According to SOGGA11, W7Ge (I4/mmm) has a calculated band gap of 0.00 eV. At the HSE level, Sr3AsClBr2 (P4/mmm) shows a calculated band gap of 2.32 eV. At the HSE level, Ta₃VC₃Si (R3m, no. 160) (at the lattice parameters of ZrTa₃C₃Si) shows a calculated band gap of 0.00 eV. According to PBEsol0, ReRbO₄ (I4₁/a, no. 88) (+3% biaxial strain parallel to (100)) has a calculated band gap of 6.44 eV. According to GGA-PBEsol, Li₅Cd (P6̄2m, no. 189) has a calculated band gap of 0.00 eV. At the rVV10 level, C6H3Cl3 (C2/c) (-2.4% biaxial strain in the (001) plane) shows a calculated band gap of 3.44 eV. According to GGA-PBEsol, Mg₂SrSb₂O₈ (P3̄, no. 147) has a calculated band gap of 2.25 eV. At the r2SCAN+D3(BJ) level, C8H6Se2 (P21/c) shows a calculated band gap of 2.47 eV.